formula	space group	case	method	remark	result
HfZr$_2$Pt$_4$As$_4$	I$\bar{4}$2m	-	PET-OMAD-S (machine-learned potential)	-	VRH shear modulus G 32.66 GPa; E$_{VRH}$ 89.31 GPa; elastic stiffness constant C$_{11}$ 136.2 GPa; elastic stiffness constant C$_{12}$ 95.11 GPa; elastic stiffness constant C$_{13}$ 101.7 GPa; elastic stiffness constant C$_{33}$ 142.4 GPa
ScIrCo$_2$	P4/mmm	-	MACE-MPA-0 (machine-learned potential)	-	VRH shear modulus G 52.32 GPa; E$_{VRH}$ 141.1 GPa; elastic stiffness constant C$_{11}$ 212.1 GPa; elastic stiffness constant C$_{12}$ 154.9 GPa; elastic stiffness constant C$_{13}$ 136.9 GPa; elastic stiffness constant C$_{33}$ 156.7 GPa
Mn3Fe6Ni4Pt2	P-1	-	PET-OMat-S (machine-learned potential)	-	VRH shear modulus G 81.14 GPa; E$_{VRH}$ 193.3 GPa; Voigt-Reuss-Hill Poisson ratio ν$_{VRH}$ 0.192; longitudinal wave speed c$_L$ in a polycrystal 4.472 km/s; isotropic aggregate V$_S$ 2.762 km/s; θ$_D$ from the mean sound velocity 399.4 K
YSc$_2$Te$_3$	P$\bar{3}$m1	-	MACE-MPA-0 (machine-learned potential)	-	VRH shear modulus G 23.86 GPa; E$_{VRH}$ 62.95 GPa; elastic stiffness constant C$_{11}$ 89.65 GPa; elastic stiffness constant C$_{12}$ 33.25 GPa; elastic stiffness constant C$_{13}$ 51.01 GPa; elastic stiffness constant C$_{33}$ 71.71 GPa
SrCaTi$_4$O$_8$	Amm2	-	MACE-MPA-0 (machine-learned potential)	-	VRH shear modulus G 81.41 GPa; E$_{VRH}$ 211.9 GPa; Voigt-Reuss-Hill Poisson ratio ν$_{VRH}$ 0.301; longitudinal wave speed c$_L$ in a polycrystal 7.827 km/s; isotropic aggregate V$_S$ 4.174 km/s; θ$_D$ from the mean sound velocity 617.7 K
LuZnSbO	P4/nmm	-	MACE-MPA-0 (machine-learned potential)	doubtful: it relaxed to a cell whose proportions differ from the given one's by over 8%	VRH shear modulus G 12.75 GPa; E$_{VRH}$ 36.47 GPa; elastic stiffness constant C$_{11}$ 128.3 GPa; elastic stiffness constant C$_{12}$ 70.22 GPa; elastic stiffness constant C$_{13}$ 66.17 GPa; elastic stiffness constant C$_{33}$ 120.3 GPa
TiRu$_3$	Imm2	-	PET-OMat-S (machine-learned potential)	-	VRH shear modulus G 52.81 GPa; E$_{VRH}$ 146.6 GPa; Voigt-Reuss-Hill Poisson ratio ν$_{VRH}$ 0.388; longitudinal wave speed c$_L$ in a polycrystal 5.315 km/s; isotropic aggregate V$_S$ 2.272 km/s; θ$_D$ from the mean sound velocity 315.3 K
CsBaP	P4/nmm	-	MACE-MPA-0 (machine-learned potential)	-	VRH shear modulus G 10.29 GPa; E$_{VRH}$ 25.55 GPa; elastic stiffness constant C$_{11}$ 28.63 GPa; elastic stiffness constant C$_{12}$ 5.20 GPa; elastic stiffness constant C$_{13}$ 10.72 GPa; elastic stiffness constant C$_{33}$ 42.09 GPa
Pd$_4$InSn$_2$Sb	Pmm2	fixed Ni$_4$InSn$_2$Sb cell	PET-OMat-S (machine-learned potential)	-	VRH shear modulus G 24.68 GPa; E$_{VRH}$ 71.02 GPa; Voigt-Reuss-Hill Poisson ratio ν$_{VRH}$ 0.439; longitudinal wave speed c$_L$ in a polycrystal 4.488 km/s; isotropic aggregate V$_S$ 1.485 km/s; θ$_D$ from the mean sound velocity 196.9 K
Cl	P21/c	-	SevenNet-l3i5+D3(BJ) (machine-learned potential)	doubtful: it relaxed to a cell whose proportions differ from the given one's by over 8%	VRH shear modulus G 2.90 GPa; E$_{VRH}$ 7.51 GPa; Voigt-Reuss-Hill Poisson ratio ν$_{VRH}$ 0.297
VCuIn$_2$	P4/mmm	-	PET-OMat-S (machine-learned potential)	-	VRH shear modulus G 44.97 GPa; E$_{VRH}$ 116.6 GPa; elastic stiffness constant C$_{11}$ 147.2 GPa; elastic stiffness constant C$_{12}$ 50.16 GPa; elastic stiffness constant C$_{13}$ 82.00 GPa; elastic stiffness constant C$_{33}$ 138.6 GPa
PdGaF6	P-1	-	PET-MAD-S 1.6 (machine-learned potential)	-	VRH shear modulus G 32.71 GPa; E$_{VRH}$ 78.04 GPa; Voigt-Reuss-Hill Poisson ratio ν$_{VRH}$ 0.193; longitudinal wave speed c$_L$ in a polycrystal 4.158 km/s; isotropic aggregate V$_S$ 2.565 km/s; θ$_D$ from the mean sound velocity 366.8 K